Simulation summary

fluorinated (111) surface of cubic bixbyite Y2O3, 3.1 F atoms/nm², ligand transfer F* + Al(CH3)3 → CH3* + AlF(CH3)2, which hands CH3 to a top Y atom (originally bonded to 3 O and 3 F), surface unit cell of 1.94 nm² by r2SCAN+rVV10 -> d(C–Y) of the new bond in the product 2.67 Å